When Co1 Ni1 Pt1 Sc3 in I4/mmm is calculated with HISS (remark: doubtful), the excess enthalpy over a mechanical mixture of P4/mmm Sc₃CoNi₂ and P4/mmm Sc₃CoPt₂ is -31.59 meV atom⁻¹.